## GaBF4 in No. 198
DD-r²SCANH with spin-orbit coupling results
computed band-gap energy: 8.56 eV

## GeAs2O7 in P1
r²SCAN+rVV10 results
K0: 77 GPa

## Cs2Rb2NaSnWO3F9 in R3m
DFT (r2SCAN) results
computed band-gap energy: 4.11 eV

## Hf21TlC14Sb13N in R3
DFT (r2SCAN) results
G: 28 GPa
E-modulus: 68 GPa

## Hg13Te2 in No. 164
r²SCAN+rVV10 results
G: 3 GPa
E-modulus: 9 GPa

## cubic perovskite Rh3YB, (211) slab
DFT (PBEsol) results
E_vac − EF: 4.14 eV

## SnTi3O in No. 221
r²SCAN+rVV10 results
G: 77 GPa
E-modulus: 196 GPa

## Pt5MgSi in No. 123
DFT (r2SCAN) results
formation enthalpy: -0.69 eV per atom

## ilmenite-type ZnTiO3 in R-3
r²SCAN+U+rVV10 results
volume: 10.2 Å³/atom

## La2BiO2 in I4/mmm
r²SCAN+rVV10 results
mass density: 7.39 g/cm³
decomposition energy ΔEd (compound minus competing phases): -87 meV atom⁻¹
cohesion energy: 6.30 eV per atom
DOS at EF: 0.15 per eV per atom

## Ga3Cs3Te2S4 in No. 15
r²SCAN+rVV10 results
mass density: 4.06 g/cm³
decomposition energy ΔEd (compound minus competing phases): 44 meV atom⁻¹
cohesion energy: 3.51 eV per atom

## PbAl2O4 in Ama2
DFT (r2SCAN) results
mass density: 5.42 g/cm³
decomposition energy ΔEd (compound minus competing phases): 5 meV atom⁻¹
cohesion energy: 5.76 eV per atom
measured: PbAl2O4 (P21): density = 5640 kg/m³

## Sn7Hf3O20 in No. 10
hybrid DFT (HSE06) results
volume: 12.2 Å³/atom

## LaTeF in P63/mmc
the study of doping limits (r²SCAN+rVV10, against HSE06's band edges) results
p-type doping limit relative to the valence band maximum: 0.55 eV

## Ta3GaAg3KO12 in No. 11
DFT (r2SCAN) results
K0: 192 GPa

## AlZrRu2 in No. 225, (110) slab
RPBE results
RPBE E_ads(N2, molecular): -0.80 eV